DFT results

[DFT (r2SCAN)] NiAsS(110) surface in P2_13, cubic, top layer S, then Ni2AsS: isotropic surface stress f (tensile positive) = 0.8 N/m
[r2SCAN+rVV10] C10H4O4Pb(001) surface in P-1, triclinic, top layer Pb (out of PbO), then O (out of HO), H (out of HO), O (out of PbO) and C: isotropic surface stress f (tensile positive) = 0.2 N/m
[r2SCAN+rVV10] La2AlSb4 in P-4m2, (001) surface, ending in half a plane of Al over Sb: isotropic surface stress f (tensile positive) = 0.3 N/m
[r2SCAN+rVV10] TiGeTe6(100) surface in C2/m, monoclinic, top layer 2 Te, then 2 Te and Te: isotropic surface stress f (tensile positive) = 0.0 N/m